First-principles data

* orthorhombic IrCa<sub>2</sub>O<sub>4</sub> [Cmmm], (201) facet, O termination above Ca<sub>2</sub>IrO<sub>2</sub>: r2SCAN γ<sub>surf</sub> 0.82 J/m²
* BaTa2O6 [Pmma], (100) surface, ending in half a plane of BaO over O: r2SCAN direction-averaged surface stress (tensile positive) 1.0 N/m
* cubic Fe<sub>4</sub>TaHf [F-43m], (110) facet, half a layer of Fe termination above HfTaFe<sub>2</sub>: r2SCAN atom-projected moment m of the Fe atoms closest to the surface 2.84 μ_B, atom-projected moment m of the Hf atoms closest to the surface 0.45 μ_B, atom-projected moment m of the Ta atoms closest to the surface 0.77 μ_B
* LiB13C2 [Imma], interstitial H, in the growth that favours it most: r2SCAN with HSE06 band edges E<sub>form</sub> (E<sub>F</sub> at midgap) 0.85 eV